First-principles data

r2SCAN meta-GGA run on an O vacancy near the interface of orthorhombic Hf0.5Zr0.5O2(100) on amorphous Al2O3, 0.0 Å into the amorphous Al2O3 from interface 1 (remark: one site in one model; one charge is only metastable; the glass itself may hold the carrier; a lower electronic state wasn't relaxed; the same calculation in HSE06 missed its lab check) finished: ε(-1/-2) − E_VBM (orthorhombic Hf0.5Zr0.5O2) = 4.91 eV